Computed values

formula & system & functional & remark & result \\
\hline
aqueous oxidation of the Si-B bond of SiH2(OH)-BH3⁻ (a cluster model of boron-doped silicon) by H2O2 & 3 extra explicit waters, c(etchant) = 1 mol/L, oxidation in one step & ωB97M-V/SMD//B3LYP-D4 & this method missed its lab check & Gibbs energy of the reactant complex relative to the separated reactants (25 °C) 22.4 kJ/mol; Gibbs energy of the product complex relative to the separated reactants (25 °C) -465.4 kJ/mol \\
Si-F cleavage by H2O(l) in Si(OH)$_3$-F & microsolvated by 3 additional waters, in pure water, associative channel & ωB97M-V/SMD//B3LYP-D4 & this method missed its lab check & Gibbs energy of the reactant complex relative to the separated reactants (25 °C) 8.8 kJ/mol; Gibbs energy of the first transition state relative to the separated reactants (Si-O forms and 2 H transfers, 25 °C) 60.7 kJ/mol; Gibbs energy of the intermediate relative to the separated reactants (adduct, 25 °C) 47.2 kJ/mol; Gibbs energy of the second transition state relative to the separated reactants (Si-F breaks, 25 °C) 76.1 kJ/mol; Gibbs energy of the product complex relative to the separated reactants (25 °C) 28.6 kJ/mol \\
aqueous cleavage of the Ge-Si bond of Ge(OSiH3)(SiH3)2-SiH3 (a cluster model of SiGe under its native oxide) by HF & 3 additional explicit water molecules, 1 M etchant, direct pathway without adduct formation & PBE0-D3(BJ)/SMD//B3LYP-D4 & this method missed its lab check & Gibbs energy of the reactant complex relative to the separated reactants (25 °C) 26.6 kJ/mol; Gibbs energy of the transition state relative to the separated reactants (Ge-F forms, Ge-Si breaks and 3 H transfers, 25 °C) 154.7 kJ/mol; Gibbs energy of the product complex relative to the separated reactants (25 °C) 25.0 kJ/mol \\
aqueous cleavage of the Ge-H bond of GeH(GeH3)2-H (a cluster model of germanium) by HF with H3O⁺ & reactants plus 3 explicit H2O, preformed etchant complex conc. 1 M, direct non-adduct route & ωB97M-V/C-PCM//B3LYP-D4 & this method missed its lab check & Gibbs energy of the reactant complex relative to the separated reactants (25 °C) 63.5 kJ/mol; Gibbs energy of the transition state relative to the separated reactants (Ge-F forms, Ge-H breaks and 3 H transfers, 25 °C) 148.6 kJ/mol; Gibbs energy of the product complex relative to the separated reactants (25 °C) 22.5 kJ/mol \\
the aqueous cleavage of the Si-N bond of Si(OH)3-NH2 (a cluster model of silicon nitride) by water & 4 further explicit waters, in pure water, associative path & ωB97M-V/SMD//B3LYP-D4 & this method missed its lab check & Gibbs energy of the reactant complex relative to the separated reactants (25 °C) 10.7 kJ/mol; Gibbs energy of the first transition state relative to the separated reactants (Si-O forms and H transfer, 25 °C) 55.7 kJ/mol; Gibbs energy of the first intermediate relative to the separated reactants (adduct, 25 °C) 54.8 kJ/mol; Gibbs energy of the second intermediate relative to the separated reactants (adduct, 25 °C) -5.9 kJ/mol; Gibbs energy of the third transition state relative to the separated reactants (Si-N breaks, 25 °C) 4.7 kJ/mol; Gibbs energy of the product complex relative to the separated reactants (25 °C) -23.0 kJ/mol \\
aqueous cleavage of the Si-O bond of Si(OH)3-OB(OH)3⁻ (a cluster model of borosilicate glass) by water (helped by H3PO4) & plus 3 explicit H2O, etchant conc. 1 M, proceeding associatively & ωB97M-V/SMD//B3LYP-D4 & this method missed its lab check & Gibbs energy of the reactant complex relative to the separated reactants (25 °C) -17.6 kJ/mol; Gibbs energy of the first transition state relative to the separated reactants (Si-O forms and H transfer, 25 °C) 43.3 kJ/mol; Gibbs energy of the first intermediate relative to the separated reactants (adduct, 25 °C) 43.1 kJ/mol; Gibbs energy of the second transition state relative to the separated reactants (2 H transfers, 25 °C) 57.1 kJ/mol; Gibbs energy of the second intermediate relative to the separated reactants (adduct, 25 °C) 37.9 kJ/mol; Gibbs energy of the third transition state relative to the separated reactants (Si-O breaks, 25 °C) 38.4 kJ/mol \\
aqueous hydrolysis of the Si-N bond of Si(OH)$_3$-N(SiH$_3$)$_2$ (Si3N4 cluster model) assisted by ethylenediamine (EDA) & plus 3 explicit H2O, etchant conc. 1 M, proceeding associatively & r2SCAN-D4/SMD//B3LYP-D4 & this method missed its lab check & Gibbs energy of the reactant complex relative to the separated reactants (25 °C) -7.7 kJ/mol; Gibbs energy of the first transition state relative to the separated reactants (Si-O forms and H transfer, 25 °C) 47.9 kJ/mol; Gibbs energy of the first intermediate relative to the separated reactants (adduct, 25 °C) 30.4 kJ/mol; Gibbs energy of the second transition state relative to the separated reactants (H transfer, 25 °C) 51.7 kJ/mol; Gibbs energy of the second intermediate relative to the separated reactants (adduct, 25 °C) 50.3 kJ/mol; Gibbs energy of the product complex relative to the separated reactants (25 °C) -34.7 kJ/mol \\
the aqueous cleavage of the Si-Si bond of SiH2-SiH2 in the ring SiH2(SiH2)4 (a cluster model of amorphous silicon) by HF2⁻ & 3 further explicit waters, etchant at 1 mol/L, associative path & ωB97M-V/SMD//B3LYP-D4 & this method missed its lab check & Gibbs energy of the reactant complex relative to the separated reactants (25 °C) 28.2 kJ/mol; Gibbs energy of the first transition state relative to the separated reactants (Si-F forms and 2 H transfers, 25 °C) 66.1 kJ/mol; Gibbs energy of the first intermediate relative to the separated reactants (adduct, 25 °C) 52.8 kJ/mol; Gibbs energy of the second intermediate relative to the separated reactants (with the bond broken and a new group on the center, 25 °C) 77.7 kJ/mol; Gibbs energy of the product complex relative to the separated reactants (25 °C) -73.1 kJ/mol \\
Si–O hydrolysis (cluster: Si(OH)$_3$-OSi(OH)$_3$, model for: SiO$_2$, reagent and solvent: water) & no further explicit waters, etchant at 1 mol/L, associative path & DLPNO-CCSD(T)/CBS//B3LYP-D4 plus ωB97M-V/SMD solvation & this method missed its lab check & Gibbs energy of the reactant complex relative to the separated reactants (25 °C) 4.3 kJ/mol; Gibbs energy of the first transition state relative to the separated reactants (Si-O forms, 25 °C) 100.5 kJ/mol; Gibbs energy of the intermediate relative to the separated reactants (adduct, 25 °C) 96.2 kJ/mol; Gibbs energy of the second transition state relative to the separated reactants (Si-O breaks and H transfer, 25 °C) 143.8 kJ/mol; Gibbs energy of the product complex relative to the separated reactants (25 °C) 28.7 kJ/mol \\
aqueous cleavage of the Si-H bond of Si-H on the dimer of a nine-atom cage cut from Si(100) and capped with H (a cluster model of silicon) by OH⁻ & plus 3 explicit H2O, etchant conc. 1 M, proceeding associatively & ωB97M-V/C-PCM//B3LYP-D4 & this method missed its lab check & Gibbs energy of the reactant complex relative to the separated reactants (25 °C) 37.0 kJ/mol; Gibbs energy of the first transition state relative to the separated reactants (Si-O forms, 25 °C) 45.4 kJ/mol; Gibbs energy of the first intermediate relative to the separated reactants (adduct, 25 °C) 22.5 kJ/mol; Gibbs energy of the second transition state relative to the separated reactants (Si-H breaks, 25 °C) 67.7 kJ/mol; Gibbs energy of the second intermediate relative to the separated reactants (with the bond broken and a new group on the center, 25 °C) 59.4 kJ/mol; Gibbs energy of the product complex relative to the separated reactants (25 °C) -61.8 kJ/mol \\
aqueous cleavage of the Zn-O bond of Zn(OH)(H2O)2-OIn(OH)2(H2O) (a cluster model of an oxide of In, Ga, Zn or Sn, such as IGZO or ITO) by HF with H3O⁺ & via initial addition of the incoming ligand to the metal, 1 M etchant as a preformed complex, 3 added explicit waters & ωB97M-V/C-PCM//B3LYP-D4 & this method missed its lab check; includes the metal's uptake of water; the metal may hold too few waters; forms with a further bridge, which can be much lower, were left out & Gibbs energy of the reactant complex relative to the separated reactants (25 °C) -93.1 kJ/mol; Gibbs energy of the first transition state relative to the separated reactants (Zn-F forms, 25 °C) -88.0 kJ/mol; Gibbs energy of the intermediate relative to the separated reactants (with the bond whole and a new group other than water on the metal, 25 °C) -125.4 kJ/mol; Gibbs energy of the second transition state relative to the separated reactants (Zn-O breaks, 25 °C) -74.2 kJ/mol; Gibbs energy of the product complex relative to the separated reactants (25 °C) -77.7 kJ/mol \\
the aqueous cleavage of the Hf-O bond of Hf(OH)3-OHf(OH)3 (a cluster model of HfO2) by HF with H3O⁺ & 3 further explicit waters, etchant at 1 mol/L, its parts already together, a path on which the metal first binds the new group & r2SCAN-D4/SMD//B3LYP-D4 & this method missed its lab check; includes the metal's uptake of water; the metal may hold too few waters; forms with a further bridge, which can be much lower, were left out & Gibbs energy of the reactant complex relative to the separated reactants (25 °C) -150.2 kJ/mol; Gibbs energy of the first transition state relative to the separated reactants (Hf-F forms, 25 °C) -105.5 kJ/mol; Gibbs energy of the intermediate relative to the separated reactants (with the bond whole and a new group other than water on the metal, 25 °C) -184.8 kJ/mol; Gibbs energy of the second transition state relative to the separated reactants (Hf-O breaks, 25 °C) -124.4 kJ/mol; Gibbs energy of the product complex relative to the separated reactants (25 °C) -169.1 kJ/mol \\
Si–O bond cleavage in Si(OH)$_3$-OSiH$_3$ (SiO$_2$ cluster model) by HO$_2$⁻ in aqueous solution with the anion's O–O bond left intact & plus 3 explicit H2O, etchant conc. 1 M, proceeding associatively & LC-ωPBE-D3(BJ)/SMD//B3LYP-D4 & this method missed its lab check & Gibbs energy of the reactant complex relative to the separated reactants (25 °C) -18.1 kJ/mol; Gibbs energy of the first transition state relative to the separated reactants (Si-O forms, 25 °C) 24.9 kJ/mol; Gibbs energy of the intermediate relative to the separated reactants (adduct, 25 °C) 10.0 kJ/mol; Gibbs energy of the second transition state relative to the separated reactants (Si-O breaks, 25 °C) 53.6 kJ/mol; Gibbs energy of the product complex relative to the separated reactants (25 °C) 10.7 kJ/mol \\
the aqueous oxidation of the Ge-Si bond of Ge(OSiH3)(SiH3)2-SiH3 (a cluster model of SiGe under its native oxide) by HO2⁻ & 3 further explicit waters, etchant at 1 mol/L, multistep oxidation & PBE0-D3(BJ)/SMD//B3LYP-D4 & this method missed its lab check & Gibbs energy of the reactant complex relative to the separated reactants (25 °C) 17.2 kJ/mol; Gibbs energy of the first intermediate relative to the separated reactants (adduct, 25 °C) 9.9 kJ/mol; Gibbs energy of the second transition state relative to the separated reactants (Si-O forms and Ge-O breaks, 25 °C) 24.9 kJ/mol; Gibbs energy of the second intermediate relative to the separated reactants (with the bond whole, 25 °C) 5.6 kJ/mol; Gibbs energy of the third transition state relative to the separated reactants (Ge-O forms, Ge-Si breaks, O-O breaks and H transfer, 25 °C) 20.5 kJ/mol; Gibbs energy of the product complex relative to the separated reactants (25 °C) -419.5 kJ/mol \\
aqueous reaction Si(NH$_2$)(OH)$_2$-NHSiH$_3$ + OH⁻ (Si–N scission, SiN_x cluster model) & plus 3 explicit H2O, etchant conc. 1 M, proceeding associatively & DLPNO-CCSD(T)/CBS//B3LYP-D4 plus ωB97M-V/SMD solvation & this method missed its lab check & Gibbs energy of the reactant complex relative to the separated reactants (25 °C) 2.6 kJ/mol; Gibbs energy of the first transition state relative to the separated reactants (Si-O forms, 25 °C) 49.3 kJ/mol; Gibbs energy of the first intermediate relative to the separated reactants (adduct, 25 °C) 17.7 kJ/mol; Gibbs energy of the second transition state relative to the separated reactants (H transfer, 25 °C) 39.8 kJ/mol; Gibbs energy of the second intermediate relative to the separated reactants (adduct, 25 °C) 11.4 kJ/mol; Gibbs energy of the third transition state relative to the separated reactants (H transfer, 25 °C) 12.6 kJ/mol \\
HF$_2$⁻-induced splitting of Sc(OH)F(H$_2$O)-OSc(OH)$_2$(H$_2$O) (Sc$_2$O$_3$ model cluster) at its Sc–O bond under aqueous conditions & 3 added explicit waters, c(etchant) = 1 mol/L, via initial addition of the new group to the metal & r2SCAN-D4/SMD//B3LYP-D4 & this method missed its lab check; includes the metal's uptake of water; the metal may hold too few waters; forms with a further bridge, which can be much lower, were left out & Gibbs energy of the reactant complex relative to the separated reactants (25 °C) -61.6 kJ/mol; Gibbs energy of the first transition state relative to the separated reactants (Sc-F forms, 25 °C) -53.6 kJ/mol; Gibbs energy of the first intermediate relative to the separated reactants (with the bond whole and a new group other than water on the metal, 25 °C) -118.2 kJ/mol; Gibbs energy of the second transition state relative to the separated reactants (Sc-F forms, 25 °C) -84.3 kJ/mol; Gibbs energy of the second intermediate relative to the separated reactants (with the bond whole and a new group other than water on the metal, 25 °C) -140.1 kJ/mol; Gibbs energy of the third transition state relative to the separated reactants (Sc-O breaks, 25 °C) -93.2 kJ/mol \\
aqueous cleavage of the Si-Si bond of SiH2(OH)-SiH2PH2 (a cluster model of phosphorus-doped silicon) by HF & plus 3 explicit H2O, etchant conc. 1 M, proceeding associatively & DLPNO-CCSD(T)/CBS//B3LYP-D4 plus ωB97M-V/SMD solvation & this method missed its lab check & Gibbs energy of the reactant complex relative to the separated reactants (25 °C) 27.8 kJ/mol; Gibbs energy of the first transition state relative to the separated reactants (Si-F forms and H transfer, 25 °C) 71.3 kJ/mol; Gibbs energy of the intermediate relative to the separated reactants (adduct, 25 °C) 62.2 kJ/mol; Gibbs energy of the second transition state relative to the separated reactants (Si-Si breaks and 2 H transfers, 25 °C) 90.8 kJ/mol; Gibbs energy of the product complex relative to the separated reactants (25 °C) -92.8 kJ/mol \\
aqueous oxidation of the Si-Si bond of Si(AsH2)(SiH3)(OH)-SiH3 (a cluster model of silicon with arsenic) by H2O2 & 3 additional explicit water molecules, 1 M etchant, stepwise oxidation & LC-ωPBE-D3(BJ)/SMD//B3LYP-D4 & this method missed its lab check & Gibbs energy of the reactant complex relative to the separated reactants (25 °C) 19.5 kJ/mol; Gibbs energy of the intermediate relative to the separated reactants (adduct, 25 °C) 90.2 kJ/mol; Gibbs energy of the second transition state relative to the separated reactants (Si-O forms, Si-Si breaks, O-O breaks and H transfer, 25 °C) 126.4 kJ/mol; Gibbs energy of the product complex relative to the separated reactants (25 °C) -493.3 kJ/mol \\
aqueous Ge–H oxidation of germanium, modeled as a Ge(GeH$_3$)(OH)$_2$-H cluster, with H$_2$O$_2$ as the oxidant & 3 extra explicit waters, c(etchant) = 1 mol/L, oxidation in one step & ωB97M-V/SMD//B3LYP-D4 & this method missed its lab check & Gibbs energy of the reactant complex relative to the separated reactants (25 °C) 17.9 kJ/mol; Gibbs energy of the product complex relative to the separated reactants (25 °C) -362.9 kJ/mol \\
the aqueous cleavage of the Si-O bond of Si(OSiH3)3-OH (a cluster model of SiO2) by water (helped by H3PO4) & 3 further explicit waters, etchant at 1 mol/L, associative path & r2SCAN-D4/SMD//B3LYP-D4 & this method missed its lab check & Gibbs energy of the reactant complex relative to the separated reactants (25 °C) 7.7 kJ/mol; Gibbs energy of the first transition state relative to the separated reactants (Si-O forms and 2 H transfers, 25 °C) 66.5 kJ/mol; Gibbs energy of the intermediate relative to the separated reactants (adduct, 25 °C) 64.7 kJ/mol; Gibbs energy of the second transition state relative to the separated reactants (Si-O breaks, 25 °C) 66.2 kJ/mol; Gibbs energy of the product complex relative to the separated reactants (25 °C) 14.9 kJ/mol \\
aqueous In(OH)$_2$(H$_2$O)-PH$_2$ + HF reaction (In–P cleavage, InP cluster model) & no further explicit waters, etchant at 1 mol/L, a path on which the metal first binds the new group & ωB97M-V/SMD//B3LYP-D4 & this method missed its lab check; includes the metal's uptake of water; the metal may hold too few waters & Gibbs energy of the reactant complex relative to the separated reactants (25 °C) -27.5 kJ/mol; Gibbs energy of the first transition state relative to the separated reactants (2 H transfers, 25 °C) 60.7 kJ/mol; Gibbs energy of the first intermediate relative to the separated reactants (with the bond whole and no new group other than water on the metal, 25 °C) 21.7 kJ/mol; Gibbs energy of the second transition state relative to the separated reactants (In-F forms and H transfer, 25 °C) 44.2 kJ/mol; Gibbs energy of the second intermediate relative to the separated reactants (with the bond whole and a new group other than water on the metal, 25 °C) -8.0 kJ/mol; Gibbs energy of the third transition state relative to the separated reactants (In-P breaks, 25 °C) 8.5 kJ/mol \\
aqueous cleavage of the Si-O bond of Si(OH)2-O in the ring Si(OH)2O(Si(OH)2O)2 (a cluster model of strained SiO2) by water (helped by H3PO4) & plus 3 explicit H2O, etchant conc. 1 M, proceeding associatively & PBE0-D3(BJ)/SMD//B3LYP-D4 & this method missed its lab check & Gibbs energy of the reactant complex relative to the separated reactants (25 °C) 0.9 kJ/mol; Gibbs energy of the first transition state relative to the separated reactants (Si-O forms, 25 °C) 34.7 kJ/mol; Gibbs energy of the intermediate relative to the separated reactants (adduct, 25 °C) 32.9 kJ/mol; Gibbs energy of the second transition state relative to the separated reactants (Si-O breaks and 3 H transfers, 25 °C) 64.3 kJ/mol; Gibbs energy of the product complex relative to the separated reactants (25 °C) 15.5 kJ/mol \\
rupture of the silicon–carbon bond of the low-k organosilicate model compound Si(OH)$_3$-CH$_3$ by the F⁻ anion in an aqueous medium & plus 3 explicit H2O, etchant conc. 1 M, proceeding associatively & PBE0-D3(BJ)/SMD//B3LYP-D4 & this method missed its lab check & Gibbs energy of the reactant complex relative to the separated reactants (25 °C) 2.6 kJ/mol; Gibbs energy of the first transition state relative to the separated reactants (Si-F forms, 25 °C) 61.4 kJ/mol; Gibbs energy of the intermediate relative to the separated reactants (adduct, 25 °C) 53.6 kJ/mol; Gibbs energy of the second transition state relative to the separated reactants (Si-C breaks and H transfer, 25 °C) 156.2 kJ/mol; Gibbs energy of the product complex relative to the separated reactants (25 °C) -57.6 kJ/mol \\
H$_3$O⁺-mediated Ga–As bond hydrolysis in GaCl$_2$(H$_2$O)–AsH$_2$ (GaAs cluster model) in aqueous solution & microsolvated by 3 additional H2O, c(etchant) = 1 mol/L, bond hydrolysis & PBE0-D3(BJ)/SMD//B3LYP-D4 & this method missed its lab check; includes the metal's uptake of water; the metal may hold too few waters & Gibbs energy of the reactant complex relative to the separated reactants (25 °C) 20.2 kJ/mol; Gibbs energy of the first transition state relative to the separated reactants (H transfer, 25 °C) 50.5 kJ/mol; Gibbs energy of the intermediate relative to the separated reactants (with the bond whole and no new group other than water on the metal, 25 °C) 25.4 kJ/mol; Gibbs energy of the product complex relative to the separated reactants (25 °C) 20.3 kJ/mol \\